## BaAl(BO₃)F₂ [No. 190], electrons
r²SCAN + SOC results
Seebeck coefficient at 600 K (doping 1e+18 per cm³): -482 μV/K
Seebeck coefficient at 600 K (doping 1e+19 per cm³): -287 μV/K
Seebeck coefficient at 600 K (doping 1e+20 per cm³): -116 μV/K

## RbErO2 [R-3m], electrons
r²SCAN + SOC results
Seebeck coefficient at 600 K (doping 1e+18 per cm³): -617 μV/K
Seebeck coefficient at 600 K (doping 1e+19 per cm³): -419 μV/K
Seebeck coefficient at 600 K (doping 1e+20 per cm³): -227 μV/K
Seebeck coefficient at 600 K (doping 1e+21 per cm³): -77 μV/K